band alignment in G0W0 (on r2SCAN's bands) predicts that a (001)-oriented tetragonal P₂Zn surface has an E_vac − E_VBM at the G0W0 level of 5.75 eV and a depth of the G0W0 conduction band minimum below the vacuum level at the most stable surface of 3.52 eV. r2SCAN+rVV10 gives SrCN2 (Pa-3) a density ρ of 3.39 g cm⁻³, an E_compound − E_competing phases of 10 meV atom⁻¹ and a cohesive energy of the solid of 5.81 eV per atom. DFT-HSE06 gives Br₄CdSn (C2/m) a computed smallest valence-to-conduction band separation at the same k-point of 3.42 eV. r2SCAN, against HSE06's band edges predicts that a H interstitial (Hᵢ) in Mg₅Se₄Te₆Zn₅ (P-4m2) has a donor ionization energy ΔED from the conduction band edge of 1.47 eV, an acceptor level position above Ev of 0.72 eV, an energy separation between the deepest defect level and the nearest band edge of 0.72 eV and a defect formation energy of interstitial hydrogen in the +1 charge state for EF at the top of the valence band of 1.09 eV. the study of a defect in DD-RSH-CAM (with r2SCAN's lattice and size correction) predicts that N on O's site in PbLaMgTaO6 (R3) has a DD-RSH-CAM donor ionization energy of 3.92 eV, a defect acceptor level above the VBM (DD-RSH-CAM) of 1.62 eV and a DD-RSH-CAM energy separation between the deepest defect level and the nearer of the VBM and CBM of 1.62 eV. DFT-HSE06 predicts that As₁₄Mg₂₅Sn₂ (P1) has a computed energy band gap of 1.20 eV. r2SCAN+rVV10 gives Bi₂Pd (I4/mmm) a density ρ of 11.79 g cm⁻³, a cohesive energy of the solid of 3.35 eV per atom and an electronic DOS g(EF) of 0.417 per eV per atom. In experiments on it, the density is 11.87 g/cm³ (β, X-ray density). RPBE predicts that a (001)-oriented Cu₃Ni₉V₃Zn surface (P2₁/m) (slab: large) has an adsorption energy of atomic hydrogen at the GGA-RPBE level of -0.18 eV, an adsorption energy of atomic sulfur at the GGA-RPBE level of -0.95 eV and a RPBE adsorption energy of H relative to that of S of 0.77 eV. DFT-r2SCAN predicts that a dilute Ru solute in Ta3Si (P42/n) has a heat of solution of ruthenium on the silicon sublattice of 0.28 eV, a ΔH_sol(Ru on Si site) at saturation of 1.53 eV, a change in supercell volume on replacing one silicon atom with ruthenium of 3.6 Å³ and a Ru–vacancy binding energy for Ru on the Si site of 0.26 eV. DFT-PBEsol predicts that a (010)-oriented N₄NbTi₂ surface (Cmmm) has an E_vac − EF of 4.25 eV. DFT-r2SCAN predicts that Al₅O₆ (P2₁/m) has a volume per atom of 10.8 Å3/atom. DFT-r2SCAN gives B₂Fe (R-3m) a bulk modulus B of 226 GPa. DFT-HSE06 gives S₆ScY₃ (P2₁/m) a computed energy band gap of 1.36 eV. DFT-r2SCAN predicts that the (100) surface of Bi2Sn2O7 (P41212) has an ionization energy of 6.43 eV. r2SCAN+rVV10 gives a (001)-oriented AlCuP₄Si₂ surface (I-4) (remark: may be polar) a surface energy of 1.38 J/m^2. DFT-r2SCAN predicts that the (110) surface of MnFeRh2 (Fm-3m) has a surface energy of 2.22 J/m^2. DFT-r2SCAN gives OsRh₃W₂ (P2/c) a bulk modulus B of 331 GPa. DFT-r2SCAN gives a (100)-oriented L12 AlFe₃ surface (Pm-3m) a surface energy of 2.35 J/m^2. r2SCAN+D4 predicts that V(NH3)O2F (Pc) has a computed smallest valence-to-conduction band separation at the same k-point of 2.45 eV. DFT-r2SCAN predicts that FeB-type SiTh has a bulk modulus B of 98 GPa. r2SCAN+rVV10 gives a (110)-oriented Bi₄La₃Pd₃ surface (I-43d) an E_vac − EF of 3.91 eV. DFT-r2SCAN gives NbO₂ (I4₁/a) a computed smallest valence-to-conduction band separation at the same k-point of 0.80 eV. DFT-PBEsol gives La₃Pb₂Pd₃ (P6₃/mcm) a net magnetic moment μ of 0.00 μB/atom. r2SCAN+rVV10 predicts that S₆Se₈Zr₇ (P-3) has a formation enthalpy of -1.61 eV per atom.